Calculated properties

atokite (Pd3Sn), +3% biaxial strain in the (111) plane, other dimensions held; DFT-PBEsol; R(589 nm) 69.30 %; refractive index n (λ = 589 nm) 2.898; 589 nm extinction coefficient 4.749; refractive index n (λ = 193 nm) 1.261; 193 nm extinction coefficient 1.755